compound, case, method, remark, thermochemical threshold at 0 K [eV]
gas-phase dissociative electron attachment e⁻ + InCl(OMe) → In(OMe) + Cl⁻, -, CCSD(T)//ωB97X-D3(BJ), not checked against measurements, -1.61
gas-phase dissociative ionization e⁻ + In(NMe2)2 → In(NMe2)⁺ + NMe2 + 2 e⁻, -, CCSD(T)//ωB97X-D3(BJ), not checked against measurements, 7.60
gas-phase dissociative ionization e⁻ + Mg(NEt2)(OH) → Mg(OH) + NEt2⁺ (rearranged) + 2 e⁻, -, PBE0-D3(BJ)//ωB97X-D3(BJ), not checked against measurements, 7.97
gas-phase dissociative electron attachment e⁻ + mmp → CH3OCH2C(CH3)2⁻ (as loosely held pieces) + O, parent molecule: 1-methoxy-2-methyl-2-propoxyl radical, CCSD(T)//ωB97X-D3(BJ), not checked against measurements, 2.76
process CrF5(g) + e⁻ → CrF4(g) + F⁺(g) + 2e⁻, -, ωB97M-V//ωB97X-D3(BJ), not checked against measurements, 18.41
MoBr2⁻ formation through loss of neutral CO in DEA to gaseous MoBr2(CO), -, B2GP-PLYP-D3(BJ)//ωB97X-D3(BJ), not checked against measurements, -1.44
gas-phase dissociative ionization e⁻ + SiH2(tBu) → SiH(tBu) + H⁺ + 2 e⁻, -, PBE0-D3(BJ)//ωB97X-D3(BJ), not checked against measurements, 16.55
gas-phase dissociative ionization e⁻ + FeCp(CO) → FeCp⁺ + CO + 2 e⁻, -, B2GP-PLYP-D3(BJ)//ωB97X-D3(BJ), not checked against measurements; spin-contaminated, 8.17
the gas-phase dissociative electron attachment e⁻ + Al(OEt)3 → Al(OEt)2 + OEt⁻, -, r²SCAN-D4//ωB97X-D3(BJ), not checked against measurements, 3.08
gas-phase dissociative ionization e⁻ + SiCl3(NEt2) → SiCl3 + NEt2⁺ (rearranged) + 2 e⁻, -, ωB97M-V//ωB97X-D3(BJ), not checked against measurements, 9.31
process BOF(g) + e⁻ → BF(g) + O⁺(g) + 2e⁻, -, CCSD(T)//ωB97X-D3(BJ), not checked against measurements, 20.79
gas-phase dissociative ionization e⁻ + MoO2(OEt) → MoO(OEt)⁺ + O + 2 e⁻, -, PBE0-D3(BJ)//ωB97X-D3(BJ), not checked against measurements, 13.75
gas-phase ion-pair formation e⁻ + Si(nBu)F2 → Si(nBu)F⁺ + F⁻ + e⁻, -, ωB97M-V//ωB97X-D3(BJ), not checked against measurements, 9.75
electron-impact ion-pair formation from gas-phase ScH2(NH2) yielding ScH2⁺ and NH2⁻, -, PBE0-D3(BJ)//ωB97X-D3(BJ), not checked against measurements; a ground state's spin is unsure, 10.46
process ReO2F2(g) + e⁻ → ReOF2(g) + O⁺(g) + 2e⁻, -, r²SCAN-D4//ωB97X-D3(BJ), not checked against measurements, 19.76
the gas-phase dissociative ionization e⁻ + Ta(NEt2) → Ta⁺ + NEt2 + 2 e⁻, -, r²SCAN-D4//ωB97X-D3(BJ), not checked against measurements; an atom's spin-orbit lowering may be too small, 10.90